DD-PBE0 on HSE06 geometries gives interstitial Ag in α-quartz SiO2 in P3221 (charge +2, spin 1/2, about C2 symmetry, nucleus: O with 2 Si at 1.57 to 1.63 Å, 4.16 Å from the atom with the most spin, mean of 2 alike) an isotropic ¹⁷O hyperfine coupling a of -0.59 MHz, an axial ¹⁷O hyperfine coupling b (A∥ = a + 2b) of -1.00 MHz, a quadrupole coupling eQVzz/h of ¹⁷O of -5.44 MHz and a net spin on the atom (in its Voronoi cell) of 0.005 electrons.

r2SCAN on HSE06 geometries gives an O self-interstitial (O_i) in alpha-aluminium oxide (charge +2, spin 1, about C1 symmetry, nucleus: O with 4 Al at 1.83 to 2.04 Å, 4.7 Å from the atom with the most spin) (remark: a lower, rearranged state exists; the ground state is unsure; in a test radical the isotropic part was over 25% off the all-electron value) an isotropic ¹⁷O hyperfine coupling a of -3.59 MHz and an axial ¹⁷O hyperfine coupling b (A∥ = a + 2b) of -4.12 MHz.

r2SCAN on HSE06 geometries predicts that C on O's site next to a vacancy of O in monoclinic HfO2 in P21/c (charge -1, spin 1/2, on the O site with 4 Hf at a mean 2.20 Å and the O site with 3 Hf at a mean 2.08 Å, about C1 symmetry, nucleus: O with 3 Hf at 2.05 to 2.14 Å, 3.61 Å from the atom with the most spin) (remark: in a test radical the isotropic part was over 25% off the all-electron value) has an isotropic ¹⁷O hyperfine coupling a of -12.6 MHz and an axial ¹⁷O hyperfine coupling b (A∥ = a + 2b) of -2.96 MHz.

HSE06 hybrid DFT gives H at an interstitial site neighboring a vacancy on the In sublattice (H_i–V_In) in indium gallium zinc oxide in No. 10 (Ga and Zn ordered in rows, charge -1, spin 1/2, on the In site with 6 O at a mean 2.19 Å, about Cs symmetry, nucleus: O with 1 Zn at 2.02 Å and 2 In at 2.22 to 2.23 Å, with the most spin) an isotropic ¹⁷O hyperfine coupling a of -50.1 MHz, an axial ¹⁷O hyperfine coupling b (A∥ = a + 2b) of -132 MHz, a quadrupole coupling eQVzz/h of ¹⁷O of -14.6 MHz, a field-gradient asymmetry η of 0.02, a net spin on the atom (in its Voronoi cell) of 0.922 electrons and a net s spin on the atom (in its PAW sphere) of 0.013 electrons.